PBEsol gives CoB (space group Pnma, #62) (-1.5% (001) biaxial strain) a longest distance from Co to its first shell of neighbours of 2.104 Å and a strain normal to the (001) plane of 1.312 %. PBEsol gives CoNbO₄ (space group Cmmm, #65) (P = 10 GPa) a longest distance from Co to its first shell of neighbours of 1.878 Å and a change in volume of -3.610 %. PBEsol predicts that CoNi₃ (space group Cmmm, #65) (-2% (001) biaxial strain) has a longest distance from Co to its first shell of neighbours of 2.477 Å and a strain normal to the (001) plane of 1.552 %. PBEsol predicts that CoAu₂Cu (space group C2/m, #12) (P = 6 GPa) has a longest distance from Co to its first shell of neighbours of 2.775 Å and a change in volume of -3.110 %. PBEsol gives Co3NiSi8 (space group C2/m) (+1.5% biaxial strain in the (100) plane) a longest distance from Co to its first shell of neighbours of 2.328 Å and a strain normal to the (100) plane of -0.985 %. PBEsol predicts that IrCoSi2 (space group P21) (+0.5% biaxial strain in the (001) plane) has a longest distance from Co to its first shell of neighbours of 2.882 Å and a strain normal to the (001) plane of -0.605 %. PBEsol predicts that Fe₃CoS₂Se₂ (space group Pm, #6) (-1% axial strain in the [100] direction) has a longest distance from Co to its first shell of neighbours of 2.590 Å and a mean transverse strain of 0.284 %. LDA predicts that CuCo₂GaO₄ (space group C2/m, #12) (+1.6% (100) biaxial strain) has a longest distance from Co to its first shell of neighbours of 1.898 Å and a strain normal to the (100) plane of -1.053 %. PBE gives TiPt₂CoSi₄ (space group Pm, #6) (-1.5% axial strain in the [010] direction) a longest distance from Co to its first shell of neighbours of 2.448 Å and a mean transverse strain of 0.533 %. PBEsol predicts that Zr2CoCu (space group Pm) (-1.5% uniaxial strain along [001]) has a longest distance from Co to its first shell of neighbours of 2.752 Å. PBEsol gives Ru2CoCu (space group Pmmm) (+1.5% biaxial strain in the (001) plane) (remark: doubtful) a longest distance from Co to its first shell of neighbours of 2.603 Å and a strain normal to the (001) plane of -1.552 %. PBEsol gives Na₂CoAlO₄ (space group C2/m, #12) (-0.8% axial strain in the [001] direction) a longest distance from Co to its first shell of neighbours of 1.949 Å and a mean transverse strain of 0.168 %.